Simulation summary

GGA-PBEsol predicts that MgAlCH [P4/mmm] (-1.5% [110] uniaxial strain) has a N(E) within ~0.2 eV of E_F of 0.113 states/eV per atom, an E_strained − E_unstrained of 1.107 meV atom⁻¹ and a uniaxial stress (+ tensile, − compressive) of -2.351 GPa. GGA-PBEsol predicts that PbSi4Ge5 [Cm] (remark: doubtful) has a N(E) within ~0.2 eV of E_F of 0.069 states/eV per atom.